Computed values

derived from DFT (r2SCAN) predicts that HgAs<sub>2</sub>O<sub>6</sub> (P-31m, #162) has a r²SCAN bandgap before the G₀W₀ correction of 1.50 eV. r2SCAN+rVV10 predicts that the (102) surface of CuAlTe2 (I-42d) has a γ<sub>surf</sub> of 0.57 J m-2.